Formula; Space group; Case; Functional; Remark; Result
BaMg2P2; P-3m1; electrons in the conduction band; r2SCAN + spin-orbit coupling; -; "Seebeck coefficient at 600 K (doping 1e+18 per cm³) -620 μV/K; Seebeck coefficient at 600 K (doping 1e+19 per cm³) -423 μV/K; Seebeck coefficient at 600 K (doping 1e+20 per cm³) -231 μV/K; Seebeck coefficient at 600 K (doping 1e+21 per cm³) -80 μV/K"
Ba4RhSbO8; Cmmm; -; r²SCAN; -; "rms displacement at 298 K (Ba, a) 0.082 Å; rms displacement at 298 K (Ba, b) 0.073 Å; rms displacement at 298 K (Ba, c) 0.083 Å; rms displacement at 298 K (Rh, a) 0.054 Å; rms displacement at 298 K (Rh, b) 0.060 Å; rms displacement at 298 K (Rh, c) 0.054 Å"
hexagonal Rb3Sb; P63/mmc; electrons in the conduction band; r2SCAN + spin-orbit coupling; The undoped crystal's own electrons and holes change the coefficient by 10 μV/K or more up to 10¹⁸ per cm³ at 600 K and up to 10¹⁹ at 900 K, and the second set's often at heavier doping and lower temperature too. Those values hang on the gap, and on giving electrons and holes the same relaxation time. r2SCAN usually makes a gap too narrow. HSE06 gives these bands a gap of 0.59 eV; "Seebeck coefficient at 900 K (doping 1e+18 per cm³) -213 μV/K; Seebeck coefficient at 900 K (doping 1e+19 per cm³) -193 μV/K; Seebeck coefficient at 900 K (doping 1e+20 per cm³) -90 μV/K"
La3ZnAlS7; P63; -; r²SCAN; -; "powder d 2.62 pm/V; largest d with pump and harmonic polarised alike 3.00 pm/V; Miller ratio 0.019 pm/V"